Computed values

r2SCAN predicts that MgCu$_2$SiS$_4$ in I$\bar{4}$2m has a c$_V$(298 K) of 0.563 J/g·K.

r2SCAN predicts that Sc3SnS6 in R-3 has a c$_V$(298 K) of 0.508 J/g·K.

r2SCAN+U predicts that MoInO$_4$ in C2/c has a c$_V$(298 K) of 0.413 J/g·K.

r2SCAN predicts that praseodymium oxytelluride (Pr$_2$O$_2$Te) in I4/mmm has a c$_V$(298 K) of 0.247 J/g·K.

r2SCAN predicts that yttrium orthoscandate (YScO$_3$) in Ibca has a c$_V$(298 K) of 0.538 J/g·K.

r2SCAN predicts that Ba3LaRhO6 in R-3c has a c$_V$(298 K) of 0.317 J/g·K.

r2SCAN+rVV10 predicts that chalcopyrite copper indium ditelluride has a c$_V$(298 K) of 0.223 J/g·K.

r2SCAN gives ZnCu$_2$SiSe$_2$S$_2$ in C2 a c$_V$(298 K) of 0.407 J/g·K.